DFT results

According to r2SCAN+rVV10, a single Cu adatom on W(110) with Sb in a quarter of its top layer (remark: the added element's arrangement is assumed) has a shortest distance to an W atom at the most stable adsorption site of 2.56 angstrom, a vertical distance above the outermost atom of the clean surface, at the minimum-energy site of 0.83 angstrom, a Bader charge in the most favourable adsorption site of -0.23 e and an absolute value of the Hirshfeld-projected spin moment on the adatom, most stable site of 0.00 Bohr magnetons.
At the r2SCAN+rVV10 level, a single W adatom on one layer of pseudomorphic W on Ru(0001) (remark: the added element's arrangement is assumed) shows a dTS(ad–W), shortest, lowest-barrier hop of 2.44 angstrom, a zTS − z_top(clean) for the lowest-barrier hop of 1.85 angstrom, a net atomic charge from Bader analysis at the saddle of the easiest hop of -0.10 e and an absolute Hirshfeld spin moment of the adatom at the saddle point of the easiest hop of 0.00 Bohr magnetons.